{"formula": "Sn on Zn's site with added H near the interface of amorphous Al2O3 on ZnO(11-20)", "case": "2.3 angstroms inside the ZnO from interface 1", "xc": "DFT-HSE06", "remark": "one site in one model; one charge is only metastable; this method missed its lab check", "energy of the +3/+2 transition level relative to the valence-band edge of ZnO [eV]": 2.95}